DFT results

crystal & space group & theory & modulus of elasticity in shear [GPa] & Young's modulus of elasticity [GPa] \\
\hline
tetraindium tritelluride (In4Te3) & No. 58 & r²SCAN+rVV10 & 18 & 44 \\
sulfur(VI) fluoride (SF6) & No. 164 & r²SCAN+rVV10 & 6 & 15 \\